Simulation summary

Within r2SCAN+rVV10, a (110) slab of AgInSiSe4 [I-4] is found to have a surface formation energy of 0.78 J m⁻².
Within Boltzmann equation in PET-MAD, on a structure that the potential relaxed and DFT didn't, CaGe3Te4 [R3m] (temperature: 300) is found to have a wave-like tunneling fraction of κ_L at 300 K from the Boltzmann transport equation with a machine learning potential of 7.20 %, a τ_4ph⁻¹/τ_tot⁻¹ for heat-carrying phonons at T = 300 K (machine-learned potential, Boltzmann equation) of 13.6 %, a MFP below which phonons contribute 50% of κ_lat at 300 K (ML potential, BTE) of 15.1 nm, an aa component of the lattice thermal conductivity tensor at 300 K (phonon Boltzmann equation, ML interatomic potential) of 2.82 W m⁻¹ K⁻¹, a BTE-calculated LTC along the b axis at 300 K using a machine-learning force field (MLFF) of 2.82 W m⁻¹ K⁻¹ and a κ_L along c at 300 K (MLIP-BTE) of 2.37 W m⁻¹ K⁻¹.